Calculated properties

Compound; Space group; Functional; Volume per atom [A^3/atom]
Bi7CrRu16O48; P-31m; r²SCAN; 12.3
ScHf2N2; Immm, #71; r²SCAN; 14.0